First-principles data

HSE06 gives hexagonal CuCrO₂ (cuprous chromite) [P6₃/mmc] a high-frequency relative permittivity of 5.61, a refractive index of 2.37, an optical birefringence of 0.272, an optical reflectivity at photon energies below Eg of 0.165 and an electronic dipole polarizability of 6.30 Å³ per formula unit. r²SCAN predicts that Y3O4Cl [Cmcm] has a high-frequency relative permittivity of 3.57, a lattice contribution to the permittivity ε_latt of 13.5, a refractive index of 1.89, an optical birefringence of 0.031, an optical reflectivity at photon energies below Eg of 0.095 and an electronic dipole polarizability of 14.9 Å³ per formula unit.